cyclo[C(CHCH₂)CHCHCHCHCH]* on Mo(321) by r2SCAN+rVV10//rev-vdW-DF2 (remark: the same calculation in rev-vdW-DF2 missed its lab check on binding energies) -> ΔG_ads (harmonic approximation, 200 °C, 10 Pa) -3.03 eV, ΔG_ads (harmonic approximation, 300 °C, 10 Pa) -2.71 eV, ΔG_ads (harmonic approximation, 400 °C, 10 Pa) -2.39 eV